{"compound": "splitting of CH2C(O)CHCCHC* into co-products CCHCCHCO* and CH2* on the (111) face of rhodium", "method": "harmonic transition-state theory on optB88-vdW//rev-vdW-DF2", "remark": "the same calculation in rev-vdW-DF2 missed its lab check on barriers", "200 °C forward rate constant, log10(k/s⁻¹)": 2.0, "300 °C forward rate constant, log10(k/s⁻¹)": 4.0, "400 °C forward rate constant, log10(k/s⁻¹)": 5.5, "log₁₀(k_−1/s⁻¹), reverse step, per site with θ = 1 for each reacting adsorbate, T = 300 °C": 5.3}
{"compound": "zinc-blende boron arsenide", "system": "Ta_i, charge +1", "method": "DFT-PBEsol", "remark": "from a small supercell, whose images affect the defect strongly", "on-site force constant of Ta along the softest direction [eV/Å²]": 27.4, "on-site IFC of Ta (intermediate axis) [eV/Å²]": 27.4, "on-site force constant of Ta along the stiffest direction [eV/Å²]": 38.4}
{"compound": "CH2CHCHC/CoSi(100) with mixed Co/Si termination", "method": "optB88-vdW//rev-vdW-DF2", "remark": "the same calculation in rev-vdW-DF2 missed its lab check", "E_form using CH4 gas and H2 gas as references [eV]": 4.28}
{"compound": "pre-reaction complex for the gas-phase abstraction reaction TiF4 + SiCl3 → TiF3 + SiCl3F", "system": "doublet", "method": "ωB97X-D3(BJ)", "r(Ti–F) of the scissile bond [Å]": 1.76, "MBO(Ti–F) for the bond broken during the reaction": 0.92, "Si-F bond distance (bond that forms during the reaction) [Å]": 3.07, "Si-F MBO (bond formed on reaction)": 0.02}
{"compound": "gas-phase dissociative ionization e⁻ + n-C5H12 → nPr + C2H5⁺ + 2 e⁻", "system": "parent molecule: pentane", "method": "PBE0-D3(BJ)//ωB97X-D3(BJ)", "Eth (thermochemical, 0 K) [eV]": 11.73}
{"compound": "Ir", "space_group": "Fm-3m", "system": "C trapped at a vacancy, C next to 5 Ir, including the vacancy's formation, C taken from diamond", "method": "r²SCAN+rVV10 on rescaled r²SCAN geometries", "remark": "not checked against measurements", "solution energy without ZPE correction [eV]": 3.46}
{"compound": "gaseous HfMe(NMe2)", "system": "name: (dimethylamido)(methyl)hafnium", "method": "ωB97X-D3(BJ)", "net Hirshfeld charge on the Hf atom [e]": 0.35, "methyl ligand Hirshfeld charge q(Me) [e]": -0.22, "Hirshfeld partial charge of the N(CH3)2 ligand [e]": -0.13}
{"compound": "Cl-Si(100) (2×1, singly terminated dimer atoms) relative to a-SiO2 at a surface OH coverage of 4.1 nm⁻²", "system": "initial uptake of BCl3 with no inhibitor, precursor at 10 Pa", "method": "transition-state theory on rev-vdW-DF2//r²SCAN+rVV10 (no better than guessing on published processes)", "remark": "this method missed its lab check on sticking probabilities; first steps on ideal surfaces, not a film's selectivity; one patch of a glass that a learned potential made; the limits are for a further step that takes 1 s or no time; the slab has a lower form; this approach missed its lab check on selectivity", "lower bound for the base-10 logarithm of the ratio of uptake rates on Cl-passivated Si versus SiO2 at 400 °C": -27.8, "lower bound for the base-10 logarithm of the ratio of uptake rates on Cl-passivated Si versus SiO2 at 500 °C": -25.8, "lower bound for the base-10 logarithm of the ratio of uptake rates on Cl-passivated Si versus SiO2 at 600 °C": -24.2, "upper-bound log10 relative uptake rate on Cl-passivated Si with respect to SiO2 at 400 °C": -22.4, "upper-bound log10 relative uptake rate on Cl-passivated Si with respect to SiO2 at 500 °C": -19.5, "upper-bound log10 relative uptake rate on Cl-passivated Si with respect to SiO2 at 600 °C": -17.3}
{"compound": "bare RuAl(110)", "system": "N atom (bonded to 2 C and Si) of intact adsorbed SiH(NMe2)3, coverage 1.00 per nm²", "method": "PBEsol ΔSCF on r²SCAN+rVV10 geometries", "remark": "not checked against measurements; at best metastable, as a reacted form is lower; the hole is probably overscreened in this small cell; a charge-transfer final state, so the main line may lie higher", "chemical shift ΔEb of the N 1s core level, vacuum-referenced by adding the adsorbate-free surface's work function, relative to N bound to 2 C and Si in an isolated HSi(NMe2)3 molecule [eV]": 0.61}
{"compound": "gaseous W(NtBu)2(NMe2)", "system": "name: bis(tert-butylimido)(dimethylamido)tungsten", "method": "PBE0-D3(BJ)//ωB97X-D3(BJ)", "remark": "not checked against measurements", "vertical ionisation energy (VIE) [eV]": 7.04, "adiabatic IP [eV]": 6.43, "electron affinity at the fixed neutral geometry [eV]": 0.88, "adiabatic electron affinity [eV]": 1.09, "vertical photodetachment energy of the anion [eV]": 1.12}
{"compound": "fcc Ag(111)/hcp Ru(0001) interface", "system": "listed from the bottom up, matched at 12:13 surface cells, strained by up to 1.6%, each crystal's close-packed rows turned from the last one's by 16°", "method": "DFT-PBEsol", "remark": "the same calculation in r2SCAN missed its lab check; an idealized interface", "work of adhesion of Ru on Ag [J/m2]": 2.69}
{"compound": "gas-phase ion-pair formation e⁻ + MoCl5(NHtBu) → MoCl5⁻ + NHtBu⁺ (rearranged) + e⁻", "method": "r²SCAN-D4//ωB97X-D3(BJ)", "remark": "not checked against measurements; the neutral has a lower form", "Eth (thermochemical, 0 K) [eV]": 2.64}
{"compound": "amorphous InGaZnO4 with a low mass density of 5.53 g cm⁻³", "system": "O atom (bonded to 1 In, 1 Ga and 2 Zn; 3.92 Å from the defect) at an O vacancy holding one H (charge +1; as H on metal; the missing O was bonded to 3 Ga and 1 Zn; nearest metals Ga at 2.1 Å, Zn at 2.2 Å, Ga at 2.4 Å, Ga at 2.5 Å and Ga at 3.1 Å)", "method": "HSE06 on r²SCAN geometries", "remark": "such values missed their lab check; a learned potential made the glass; the structure isn't a minimum in HSE06", "¹⁷O quadrupole coupling constant (C_Q) [MHz]": -2.06}
{"compound": "β-Si3N4(0001) with 6.0 NH2 and 6.0 NH per nm²", "system": "band of the antisymmetric N-H stretch of weakly hydrogen-bonded NH2 bonded to Si (4 modes per cell) at the reacting site after the step N-H* + MoF6 → N-MoF5* + HF, 1.5 nm² cell", "method": "rev-vdW-DF2", "remark": "not checked against measurements; the product may have lower forms", "out-of-plane IR intensity per cell [km/mol]": 13}
{"compound": "carbon", "space_group": "Fd-3m", "system": "N_C, charge -1, no free-carrier scattering, 1e20 defects/cm³", "method": "PBEsol (partly with r²SCAN force constants) + T-matrix and Boltzmann transport", "remark": "the same calculation in r2SCAN missed its lab check on dopants that give free carriers; from a small supercell, whose images affect the defect strongly", "mean defect scattering rate of 4 THz phonons [ns⁻¹]": 0.22, "mean defect scattering rate of 6 THz phonons [ns⁻¹]": 1.3, "mean defect scattering rate of 8 THz phonons [ns⁻¹]": 5.1, "mean defect scattering rate of 12 THz phonons [ns⁻¹]": 54, "mean defect scattering rate of 16 THz phonons [ns⁻¹]": 110, "mean defect scattering rate of 24 THz phonons [ns⁻¹]": 68}
{"compound": "Ce-doped polar orthorhombic (Pca2_1) HfO2 with Ce on 6.25% of cation sites, the dopants filling adjacent cation planes normal to the polar phase's c axis in turn", "system": "stress-free, Hf30Ce2O64 cell, lowest unconstrained path found for polarization reversal in 32 formula units", "method": "DFT-PBEsol", "remark": "not checked against measurements", "energy barrier to polarisation reversal, ΔEb [meV per formula unit]": 61.9}
{"compound": "InP(110) + 10.9 F/nm² (adsorbed on the bare surface)", "system": "reaction F(g) → F(surface), 1.47 nm² cell", "method": "rev-vdW-DF2//r²SCAN+rVV10", "remark": "r2SCAN+rVV10 missed its lab check on metals; a rebuilt layer, which a real surface needn't reach", "integral reaction energy at this coverage, averaged from zero coverage [eV]": -4.46}
{"compound": "CH2CH(ads) → CH2(ads) + CH(ads) on NiSi(010) (Ni–Si termination, axis order b < a < c)", "method": "RPBE//rev-vdW-DF2", "remark": "the surface itself rearranges; the barrier may be too low, as DFT didn't follow the whole path", "activation energy from the adsorbed reactant [eV]": 1.36}
{"compound": "Sc-substituted wurtzite AlN (8.33% cation-site substitution)", "system": "(0001) film at -2% biaxial strain, one quasi-random Al44Sc4N48 cell", "method": "DFT (LDA)", "remark": "the same calculation in r2SCAN+rVV10 missed its lab check", "high-frequency dielectric constant perpendicular to the c axis": 4.65, "extraordinary component of the high-frequency dielectric tensor, E ∥ c": 4.91}
{"compound": "Si0.5Ge0.5(100)-(2×1), with one H on each dimer atom", "system": "C atom (in C7H7O; bonded to H and 2 C; one of 5 alike) of reacted benzaldehyde (turned into C7H7O (with H from the slab, on Si)), coverage 0.82 per nm²", "method": "r²SCAN ΔSCF on r²SCAN+rVV10 geometries", "remark": "not checked against measurements; one random arrangement of the alloy; other products may be lower", "core-level C 1s binding-energy shift (relative to C bonded to H and 2 C in gaseous benzaldehyde, 1.38 and 1.39 Å from its heavy neighbours) [eV]": -1.52, "initial-state part of the C 1s shift (relative to C bonded to H and 2 C in gaseous benzaldehyde, 1.38 and 1.39 Å from its heavy neighbours) [eV]": -0.23, "final-state (screening) part of the C 1s shift (relative to C bonded to H and 2 C in gaseous benzaldehyde, 1.38 and 1.39 Å from its heavy neighbours) [eV]": -1.29}
{"compound": "H at the Σ7 (321)[-111] symmetric tilt grain boundary in fcc Cu", "system": "one solute atom per 0.96 nm²", "method": "DFT-r2SCAN", "remark": "this method missed its lab check", "lowest segregation energy, referenced to an interstitial site in bulk Cu (negative values favour segregation) [eV]": -0.16}
{"compound": "TlMo6S8", "space_group": "R-3", "system": "r2SCAN structure", "method": "PBEsol + Boltzmann transport with a constant mean free path", "remark": "not checked against measurements", "relative resistivity change in a transverse magnetic field (orbital effect, averaged over three axes, B times mean free path of 100 T nm) [%]": 2.4, "relative resistivity change in a transverse magnetic field (orbital effect, averaged over three axes, B times mean free path of 1000 T nm) [%]": 52, "orbital Δρ∥/ρ0 averaged over three axes at Bℓ = 100 T·nm [%]": 1.6, "orbital Δρ∥/ρ0 averaged over three axes at Bℓ = 1000 T·nm [%]": 32}
{"compound": "AlN (wurtzite), Be content 25% and Si content 25% of cation sites", "system": "stress-free, one quasi-random Al24Be12Si12N48 cell, single domain", "method": "DFT-HSE06", "remark": "not checked against measurements", "piezoelectric tensor component e33 [C/m²]": 1.13, "piezoelectric tensor component e31 [C/m²]": -0.34, "piezoelectric tensor component e15 [C/m²]": -0.16, "thin-film piezoelectric stress constant e31,f (clamped) [C/m²]": -0.62}
{"compound": "Pca2_1 Hf0.5Zr0.5O2:(Y,Ce) with 6.25% Y and 3.12% Ce on the cation sublattice and 1.56% charge-compensating V_O on the O sublattice", "system": "stress-free, one quasi-random Zr15Hf14Y2CeO63 cell, uniform polarization reversal through the tetragonal structure", "method": "DFT (LDA)", "remark": "not checked against measurements", "energy barrier to polarisation reversal, ΔEb [meV per formula unit]": 39.7, "E_reversed − E_initial (dopants fixed in place) [meV per formula unit]": 24.7, "spontaneous polarization Ps (half the switched charge along c) [μC/cm2]": 48.7}
{"compound": "third transition state in the aqueous cleavage of the Si-Ge bond of Si(GeH3)(OH)2-GeH3 (a cluster model of SiGe) by two HF", "system": "3 further explicit waters, etchant at 1 mol/L, its parts already together, associative path; at this point: 2 H transfers", "method": "B3LYP-D4/C-PCM", "silicon–germanium separation along the bond to the leaving group [Å]": 4.125, "magnitude of the imaginary wavenumber [cm⁻¹]": 1071}
{"compound": "2×1-reconstructed clean Si(001) surface at +3.0% biaxial in-plane strain", "system": "reaction SiH4(g) → SiH3* + H* (dissociative adsorption) at the two atoms of one dimer (bare Si and bare Si), 2.51 nm² cell", "method": "transition-state theory on r²SCAN+rVV10", "remark": "this method missed its lab check on barriers", "log10 of the gas-surface reaction rate in s⁻¹ per free site at a reactant gas pressure of 1 Torr and 400 °C": 4.1, "log10 of the gas-surface reaction rate in s⁻¹ per free site at a reactant gas pressure of 1 Torr and 600 °C": 3.9, "log10 of the gas-surface reaction rate in s⁻¹ per free site at a reactant gas pressure of 1 Torr and 800 °C": 3.8, "log10 of the gas-surface reaction rate in s⁻¹ per free site at a reactant gas pressure of 1 Torr and 1000 °C": 3.7, "log10 of the rate coefficient in s⁻¹ for crossing the barrier out of the adsorbed state at 400 °C": 10.9, "log10 of the rate coefficient in s⁻¹ for crossing the barrier out of the adsorbed state at 600 °C": 11.1}
{"compound": "the gas-phase dissociative electron attachment e⁻ + MnH(CO)3 → MnH(CO)2⁻ + CO", "method": "ωB97M-V//ωB97X-D3(BJ)", "remark": "not checked against measurements; a ground state's spin is unsure; spin-contaminated", "Eth (thermochemical, 0 K) [eV]": -0.49}
{"compound": "zinc-blende ZnS(110), with one H2S for each top Zn, a third of them split into SH and H", "system": "reaction S-H* + SiMe3(NMe2) → S-SiMe3* + HNMe2 (first ligand exchange), 1.22 nm² cell", "method": "r²SCAN+rVV10", "remark": "the reference surface relaxed to a lower form; the saddle covers only a later part of the step", "q_Bader of the reacting H atom at the TS [e]": 0.42, "q_Bader of the reacting Si atom at the TS [e]": 2.73, "q_Bader of the reacting N atom at the TS [e]": -1.15}
{"compound": "a-Al2O3 on a-InGaZnO4", "system": "O atom (bonded to 1 Al at 1.80 Å, 1 Ga at 1.83 Å and 1 In at 2.14 Å; 2.6 Å from the defect's centre; 0.4 Å into the amorphous Al2O3 from the interface) at an O vacancy with added F (charge +1; 2.3 Å into the amorphous Al2O3 from the interface) in a stack", "method": "r²SCAN ΔSCF on HSE06 geometries", "remark": "atoms' shifts narrowly missed their lab check; one small model of the interface", "O 1s BE shift vs. the same atom without the defect [eV]": 0.45}
{"compound": "ScF3(100) at its sixfold site", "system": "reaction Sc(CH3)* + 2 F* → Sc vacancy + ScF2(CH3)(g) at a top Sc atom (originally bonded to 6 F), 1.62 nm² cell", "method": "r²SCAN+rVV10", "remark": "not checked against measurements; includes a rearrangement of the surface; the vacancy's form may be peculiar to r2SCAN+rVV10", "etch product desorption energy [eV]": 4.53}
{"compound": "*SiH2CH3 → *CH3 + *SiH2 on the Si-terminated (111) facet of C54-TiSi2", "method": "harmonic transition-state theory on RPBE//rev-vdW-DF2", "200 °C forward rate constant, log10(k/s⁻¹)": 3.9, "300 °C forward rate constant, log10(k/s⁻¹)": 5.5, "400 °C forward rate constant, log10(k/s⁻¹)": 6.6, "log₁₀(k_−1/s⁻¹), reverse step, per site with θ = 1 for each reacting adsorbate, T = 300 °C": 8.4}
{"compound": "a single Ru adatom on Ru(0001) with Sb in a quarter of its top layer", "method": "RPBE", "remark": "the same calculation in r2SCAN+rVV10 missed its lab check on metal adatoms; functionals disagree on its spin; the added element's arrangement is assumed", "energy of adsorption from the free atom (negative for stable adsorption) [eV]": -4.101}